DFT results

Crystal, Symmetry, Case, Method, Remark, Result
GeBiSbSe4, "R3m, No. 160", -, r2SCAN+rVV10, doubtful: it includes the strain energy of another functional's geometry, ΔEf -0.30 eV atom⁻¹
Zr4HfO10, Immm, -, r2SCAN meta-GGA, doubtful, orientationally averaged effective hole mass (harmonic average) 0.709 m₀
ordered In0.5Ga0.5Bi, "P3m1, No. 156", -, GGA-PBE, -, ΔEf 0.04 eV atom⁻¹
zinc-blende ZnS, F-43m, +1% uniaxial strain along [110], WC, -, E_strain 0.568 meV per atom; σ_uniaxial (tensile > 0) 0.951 GPa